First-principles data

Within OFR2, TaMo2Se6 in Cm (-0.8% biaxial strain in the (001) plane) is found to have a density of states N(E) averaged over approximately EF ± 0.2 eV of 0.403 states/eV per atom.
Within r2SCAN, tetragonal magnesium silver phosphide (MgAg5P) in P4/mmm is found to have a density of states N(E) averaged over approximately EF ± 0.2 eV of 0.310 states/eV per atom.